| formula | space group | system | functional | remark | result |
|---|---|---|---|---|---|
| rock-salt ZrN | Fm-3m | +3% biaxial strain in the (001) plane, other dimensions held | revPBE+SOC | - | average DOS within approximately ±0.2 eV of the Fermi level 0.365 states/eV per atom; mean Fermi speed 9.352 10⁵ m/s |
| RuPdNiSi6 | Imm2 | - | r²SCAN+rVV10 | - | average DOS within approximately ±0.2 eV of the Fermi level 0.227 states/eV per atom |
| rhombohedral Sb | - | - | LAK | doubtful: the k-mesh, or the interpolation on it, may be too coarse | average DOS within approximately ±0.2 eV of the Fermi level 0.052 states/eV per atom; directionally averaged bare plasma frequency 1.989 eV; ab-plane unscreened plasma frequency 2.173 eV; intraband plasma energy for polarisation parallel to the c axis 1.556 eV; directionally averaged resistivity–mean free path product 101.1 10⁻¹⁶ Ω m²; basal-plane ρλ 89.57 10⁻¹⁶ Ω m² |
| Hf2ZrC2N | P-3m1 | - | LAK | - | average DOS within approximately ±0.2 eV of the Fermi level 0.146 states/eV per atom |
| ZrBrCl | P4/nmm | with the lattice vectors of TiBrCl | LDA | - | average DOS within approximately ±0.2 eV of the Fermi level 1.183 states/eV per atom |
| Ag2CuAl | P3m1 | on the lattice of Ag2CuSn | GGA-PBE | - | average DOS within approximately ±0.2 eV of the Fermi level 0.330 states/eV per atom; mean Fermi speed 7.605 10⁵ m/s |
| AuAgCd2 | Fm-3m | with the lattice vectors of AuAgZn2 | PBE+D3(BJ) | - | average DOS within approximately ±0.2 eV of the Fermi level 0.216 states/eV per atom; mean Fermi speed 15.53 10⁵ m/s |
| NiAs-type ScTe | P63/mmc | (0001) in-plane biaxial strain of +1% | GGA-PBE | - | average DOS within approximately ±0.2 eV of the Fermi level 0.792 states/eV per atom; E_strain 0.818 meV per atom; mean in-plane stress (negative in compression) 0.560 GPa |
| cubic Laves phase LuAl2 | - | (001) in-plane biaxial strain of +0.75% | GGA-PBE | - | average DOS within approximately ±0.2 eV of the Fermi level 0.592 states/eV per atom; E_strain 1.345 meV per atom; mean in-plane stress (negative in compression) 1.442 GPa |
| Ti4CrAlN2 | P-6m2 | uniaxially strained by +1% along [0001], zero transverse strain | r²SCAN | - | average DOS within approximately ±0.2 eV of the Fermi level 0.544 states/eV per atom; spin polarisation near the Fermi level 13.03 %; maximum site-projected spin moment 2.950 μB |
| Ba2RuTaO6 | Fm-3m | - | GGA-PBE | - | average DOS within approximately ±0.2 eV of the Fermi level 0.357 states/eV per atom; spin polarisation near the Fermi level -89.29 %; maximum site-projected spin moment 0.773 μB |
| Ta2Ru2PtCo3 | C2/m | - | WC | - | average DOS within approximately ±0.2 eV of the Fermi level 0.956 states/eV per atom |
| La2Mn3AuSi4 | P-4m2 | +0.5% biaxial strain in the (001) plane | LDA | doubtful | average DOS within approximately ±0.2 eV of the Fermi level 0.901 states/eV per atom |
| TiSTe | R3m | P = 2 GPa | LDA | - | average DOS within approximately ±0.2 eV of the Fermi level 0.696 states/eV per atom; mean Fermi speed 1.786 10⁵ m/s |
| Ni3Cu3Sn2 | R3m | P = 3 GPa | LDA (VWN) | - | average DOS within approximately ±0.2 eV of the Fermi level 0.444 states/eV per atom |
| Hf2CSi | R-3m | with the lattice vectors of Nb2CSi | GGA-PBE | - | average DOS within approximately ±0.2 eV of the Fermi level 0.288 states/eV per atom; mean Fermi speed 6.631 10⁵ m/s |